Simulation summary

1. Be2Cd2HgS5 [R3m]: r²SCAN direction-averaged hole mass m_h (harmonic mean) 0.462 m_e
2. CaCu2Ga3 [P6/mmm]: r2SCAN+SOC density of states within about 0.2 eV of the Fermi energy 0.244 states/eV per atom
3. Ti4Ga3 [P6/mmm]: optB86b-vdW density of states within about 0.2 eV of the Fermi energy 0.435 states/eV per atom
4. Co2NiAl [P4/mmm]: LDA magnetization M 0.63 μB/atom
5. YSc3In2N6 [P3m1], +4.5% biaxial strain in (10-10), no Poisson relaxation: PET-OMat-S (machine-learned potential) strain energy 60.51 meV atom⁻¹, ⟨σ_∥⟩ (tension positive) 15.48 GPa
6. BeHgZnSe3 [Imm2]: HSE mass per unit volume 6.207 g/cm^3, average nearest-neighbour interatomic distance 2.404 Å, a-axis lattice constant 3.954 Å, b lattice parameter 3.962 Å, cell length c 17.48 Å, average Se-site bond length (first coordination sphere) 2.430 Å
7. Be2Zn3SSe4 [R3m]: OFR2 ΔE_f -0.80 eV per atom
8. AlScN2 [C2/m], +3% biaxial strain in the (100) plane, other dimensions held: GGA-PBEsol (remark: without LO-TO splitting) ω_max(Γ) 708 1/cm
9. Rb4HgSb2 [R-3m]: PET-OMAD-S+D3(BJ) (machine-learned potential) G_H 7.33 GPa, isotropic Young's modulus in the Voigt–Reuss–Hill (VRH) scheme 18.87 GPa, second-order elastic constant C11 25.27 GPa, second-order elastic constant C12 12.11 GPa, second-order elastic constant C13 6.11 GPa, second-order elastic constant C33 34.09 GPa
10. h-ScN [P63/mmc]: PBEsol on HSE06 bands with spin–orbit coupling isotropically averaged electron mobility μ_e at 300 K 278.9 cm² V⁻¹ s⁻¹, electron mobility in the ab plane at 300 K 195.7 cm² V⁻¹ s⁻¹, μ_e,∥c (300 K) 445.3 cm² V⁻¹ s⁻¹, μ_h (300 K, directional average) 344.3 cm² V⁻¹ s⁻¹, hole mobility perpendicular to the c axis at 300 K 217.0 cm² V⁻¹ s⁻¹, mobility of holes in the c direction at 300 K 599.0 cm² V⁻¹ s⁻¹; vs experiment: ScN (Fm-3m): electron mobility = 158 cm²/(V s) (1.1e+20 carriers per cm³, Hall mobility, n-type, after annealing in Mg vapour at 1000 C), electron mobility = 19 cm²/(V s) (2.3e+20 carriers per cm³, Hall mobility, n-type, before annealing in Mg vapour)
11. ordered Mg0.25Cd0.75S [P-43m]: PET-OMAD-S (machine-learned potential) K_0 59 GPa
12. CdBe4S2Se3 [Imm2], +1.5% [010] uniaxial strain: GGA-PBEsol cell volume per atom 17.7 Å3/atom